Simulation summary

Q: What does HSE06+D3 give for MoSe<sub>2</sub> (P6<sub>3</sub>/mmc)?
A: The formation energy from the elements is -0.75 eV atom⁻¹.
In the lab, it shows a formation enthalpy of -234.4 kJ/mol (298 K, fluorine combustion calorimetry).

Q: What does r2SCAN give for RbNa<sub>2</sub>LuF<sub>6</sub> (P4<sub>2</sub>/n)?
A: The formation energy from the elements is -3.52 eV atom⁻¹.

Task: estimate the r²SCAN+rVV10 result for SrTiCl<sub>6</sub> (P1).
Answer: formation energy from the elements -2.25 eV atom⁻¹

Task: estimate the r²SCAN+rVV10 result for ThC<sub>2</sub> (C2).
Answer: formation energy from the elements -0.39 eV atom⁻¹
In experiments on ThC2 (monoclinic, C2/c), the formation enthalpy is -122.2 kJ/mol (298 K).

Q: What does r2SCAN give for RhPdBe<sub>2</sub> (Fm-3m)?
A: The formation energy from the elements is -0.66 eV atom⁻¹.

Q: What does r²SCAN+rVV10 give for CrCl<sub>2</sub> (Pnnm)?
A: The formation energy from the elements is -1.45 eV atom⁻¹.
Experiment gives it a formation enthalpy of -395.4 kJ/mol (orthorhombic, 298 K).

Q: What does r²SCAN+rVV10 give for RbBiCl<sub>2</sub>F<sub>2</sub> (P2<sub>1</sub>/m)?
A: The formation energy from the elements is -2.22 eV atom⁻¹.

Task: estimate the r2SCAN result for Rb<sub>2</sub>CO<sub>3</sub> (P6<sub>3</sub>/mmc).
Answer: formation energy from the elements -1.87 eV atom⁻¹
As measured, Rb2CO3 (P21/c) has a formation enthalpy of -273.22 kcal/mol (298 K).

Q: What does r2SCAN give for Cd<sub>6</sub>Ga<sub>7</sub>Nb<sub>3</sub>O<sub>24</sub> (R-3c)?
A: The formation energy from the elements is -2.06 eV atom⁻¹.

Task: estimate the r2SCAN result for Be<sub>2</sub>Al<sub>2</sub>Te<sub>5</sub> (Imm2).
Answer: formation energy from the elements -0.49 eV atom⁻¹

Task: estimate the HSE06 result for Cd<sub>2</sub>SiO<sub>4</sub> (I4/mmm).
Answer: formation energy from the elements -1.64 eV atom⁻¹

Q: What does r2SCAN give for LiSr(CO<sub>3</sub>)F (P-6)?
A: The formation energy from the elements is -2.61 eV atom⁻¹.